Simulation summary

Q: What does HSE give for a vacancy on the Sb sublattice in rhombohedral Tl3SbS3 in R3m, #160?
A: The transition level ε(-/3-) measured from the VBM is 1.32 eV and the transition level ε(-/3-) measured down from the CBM is 0.61 eV.

Task: estimate the r2SCAN+rVV10 with HSE06 band edges result for Re on B's site in h-BN in P63/mmc.
Answer: transition level ε(2+/+) measured from the VBM 1.20 eV, transition level ε(2+/+) measured down from the CBM 4.32 eV, transition level ε(+/0) measured from the VBM 2.27 eV, transition level ε(+/0) measured down from the CBM 3.24 eV, transition level ε(0/-) measured from the VBM 3.96 eV and transition level ε(0/-) measured down from the CBM 1.56 eV